Crystal & Space group & Case & Method & Result \\
\hline
cubic AuBe(001) & P2₁3 & t_film = 4.7 Å & r2SCAN+D3(BJ)-ATM & E_vac − EF 4.73 eV \\
rhombohedral HgInAlO₄ & R3m & - & DFT-PBE & G_VRH 22.07 GPa; Hill-averaged Young's modulus 63.05 GPa; elastic stiffness coefficient c11 193.2 GPa; elastic stiffness coefficient c12 108.4 GPa; elastic stiffness coefficient c13 117.0 GPa \\
monoclinic Al₃As₂Sb & Cm & neutral arsenic vacancy, simulation box of 30 atoms & DFT-PBE & average nearest-neighbor outward relaxation at the defect site -0.313 Å; greatest distance moved by any host atom 0.579 Å \\
HfZrN2 & C2/m & (010) surface, 8.1 Å film & DFT-PBE & E_vac − EF 3.35 eV \\